Q: What does LAK on r2SCAN geometries give for an O atom (bonded to 1 In, 2 Ga and 1 Zn at 1.89 to 2.45 Å) in amorphous InGaZnO$_4$ generated with a cooling rate of 3 K/ps (defect-free, quenched sample 4) (remark: such values missed their lab check; a learned potential made the glass)?
A: The quadrupole coupling C_Q of ¹⁷O is 2.94 MHz.